Calculated properties

[HSE06 hybrid DFT] Al8PAs3Sb4 (Pm), Zn_Al (site 7 of 8), 1 in 16 (remark: doubtful): substitution energy = 0.85 eV
[r2SCAN meta-GGA] α-PbO2 (Pbcn), Co substituting for Pb, 1 in 8 (remark: doubtful): net spin moment of the cell = 4.969 μB, largest spin moment on one atom = 3.120 μB
[r2SCAN meta-GGA] Tl5Br3I2 (C2/m): lattice constant a = 17.25 Å, lattice constant b = 4.713 Å, lattice constant c = 12.22 Å
[GGA-PBEsol] SrCaCo4Ga2B2 (C2): volume = 14.6 Å³ per atom
[GGA-PBEsol] Co2FeSi (Fm-3m), Cd_Fe, 1 in 8: lattice constant a = 5.589 Å, mean distance from the doped site to its 8 nearest neighbours = 2.520 Å, change in volume per atom = 2.095 %
[HSE06 hybrid DFT] CdZn6S7 (R3m), Bi_Zn (site 2 of 6), 1 in 18 (remark: doubtful): theoretical widest gap near the Fermi level = 1.251 eV
[GGA-PBEsol] Hf3Ta2NbN6 (P3m1), neutral Nb-on-Hf antisite (site 2 of 3), 48-atom cell, from the pure elements: formation energy = 0.99 eV
[vdW-DF2] MgZr2Pt2 (P4/mbm): density of states within about 0.4 eV of the Fermi level = 0.659 states/eV per atom
[optPBE-vdW] Rb2MoCl4Br2 (I4/mmm): net magnetic moment = 0.22 μB per atom
[HSE06 hybrid DFT] wurtz-stannite Ag2CdSiS4, Hf_Cd, 1 in 4 (remark: doubtful: it includes the strain energy of another functional's geometry): substitution energy = 0.93 eV
[HISS] Pb5S2SeTe2(010) slab (C2/m), 8.7 Å film: ionization potential = 5.19 eV
[SevenNet-0 (machine-learned potential)] ilmenite-type magnesium metastannate: elastic constant C44 = 56.15 GPa, Poisson's ratio (Hill average) = 0.299, longitudinal speed of sound in a polycrystal = 6.428 km/s, transverse speed of sound in a polycrystal = 3.442 km/s, elastic Debye temperature = 503.5 K